Formula & Space group & Case & Theory & Result \\
\hline
tetragonal SrCa$_3$S$_4$ & No. 123 & ε_[110] = -1.5%, uniaxial & r²SCAN+D3(BJ) & minimum optical phonon frequency ω$_{min}$ at the Γ point (imaginary modes negative) 74.59 cm-1; mean clamped-ion dielectric constant 4.562; orientationally averaged refractive index in the long-wavelength limit 2.136 \\
Cd2Hg3STe4 & Cm & - & DFT-PBEsol & minimum optical phonon frequency ω$_{min}$ at the Γ point (imaginary modes negative) 19.70 cm-1 \\